DFT results

1. hydroxylated (-111) surface of monoclinic HfO2 with 2.3 terminal and 2.3 bridging OH groups per nm², C atom (in C8H19HfO3; bonded to 3 H and C; one of 6 alike) of the adsorbed product of the step O-Hf(OtBu)3* + H2O → O-Hf(OH)(OtBu)2* + tBuOH (earlier: Hf(OtBu)4 binds at O-H and loses OtBu as tBuOH), coverage 0.76 × 10¹⁴ cm⁻²: r2SCAN ΔSCF on r2SCAN+rVV10 geometries (remark: not checked against measurements; the product may have lower forms) core-level C 1s binding-energy shift (relative to C bonded to 3 H and C in gaseous Hf(OtBu)4) 0.29 eV, initial-state part of the C 1s shift (relative to C bonded to 3 H and C in gaseous Hf(OtBu)4) 0.93 eV, final-state (screening) part of the C 1s shift (relative to C bonded to 3 H and C in gaseous Hf(OtBu)4) -0.64 eV
2. Me-amd adsorbed on Al/Ru-terminated RuAl(110), Me-amd: N,N'-dimethylacetamidinate: RPBE//rev-vdW-DF2 (remark: the same calculation in rev-vdW-DF2 missed its lab check) energy of formation from CH4(g), NH3(g) and H2(g) 4.84 eV
3. rutile (TiO2), Ir dopant on a Ti site, net magnetization 3 μB (q = +2), 2 μB (q = +1): HISS (remark: depends on the cell's size; such values missed their lab check) relaxation energy in charge state +2, from the equilibrium geometry of charge state +1 0.89 eV, Huang–Rhys factor S for relaxation in charge state +2 from the geometry of charge state +1 15, energy of the effective phonon mode at charge +2, 1D configuration coordinate for the +2/+1 transition 50 meV, relaxation energy in charge state +1, from the equilibrium geometry of charge state +2 0.95 eV, Huang–Rhys factor S for relaxation in charge state +1 from the geometry of charge state +2 17, energy of the effective phonon mode at charge +1, 1D configuration coordinate for the +2/+1 transition 50 meV
4. α-cristobalite SiO2(101) with a single-silanol density of 4.9 nm⁻², band of the Si-O stretch of OH bonded to Hf and Si (mixed with the torsion of OH bonded to Si; 2 modes per cell) at the reacting site before the step Hf-O-H* + SiCl4 → Hf-O-SiCl3* + HCl (earlier: HfCl4 binds at O-H and loses Cl as HCl, then H2O replaces the grafted group's Cl with OH, releasing HCl (three times)), cell covering 1.6 square nanometres: rev-vdW-DF2 average length of the stretching bonds 1.682 Å
5. α-AlF3(11-20), ligand transfer F* + HI → I* + HF, which hands I to a top Al atom (originally bonded to 5 F), 1.39 nm² cell: r2SCAN+rVV10 bond distance of the new I–Al bond in the final state 2.51 Å
6. Al transport along the Σ7 symmetric tilt grain boundary of fcc Rh (boundary plane (321), tilt axis [-111]): DFT (PBEsol) (remark: the same calculation in r2SCAN missed its lab check) migration energy of the substitutional aluminum–rhodium vacancy complex along [-111] 1.06 eV, migration energy of the substitutional aluminum–rhodium vacancy complex along [1-45] 1.06 eV, diffusion barrier of the Al interstitial or interstitialcy along [-111] 1.83 eV, diffusion barrier of the Al interstitial or interstitialcy along [1-45] 2.11 eV
7. adsorbate-free Cu (100) facet, O atom (in C5O5W; bonded to C; one of 5 alike) of reacted W(CO)6 (split into C5O5W (on Cu) and CO (on Cu)), coverage 0.99 × 10¹⁴ cm⁻²: r2SCAN on r2SCAN+rVV10 geometries (remark: other products may be lower) ground-state q_Bader(O) -1.14 e, net Bader charge of the core-ionized oxygen atom, core-hole charge included -0.74 e, increase in the adsorbate's Bader electron population with the core hole (an overestimate of the charge transfer) 0.81, difference between the highest and lowest initial-state O 1s shifts of like atoms 0.16 eV
8. SiH2Cl2* → SiHCl2* + H* step on a CoSi(100) slab with Co/Si termination and 1.3 iPr-amd per nm² already adsorbed, 1.56 nm² cell, iPr-amd: N,N'-diisopropylacetamidinate: harmonic transition-state theory on RPBE//rev-vdW-DF2 (remark: it may split as it lands) log10 of the forward rate constant in s⁻¹ at 200 °C 10.6, log10 of the forward rate constant in s⁻¹ at 300 °C 11.1, log10 of the forward rate constant in s⁻¹ at 400 °C 11.5